Calculated properties

| crystal | symmetry | system | theory | result |
|---|---|---|---|---|
| LaAsS | Pnma | - | DFT (PBEsol) | calculated Eg 0.0 eV |
| tetragonal AlPd₁₄Nb | #123 | neutral Oᵢ, 32-site supercell | r2SCAN meta-GGA | maximum host-atom displacement 0.311 Å |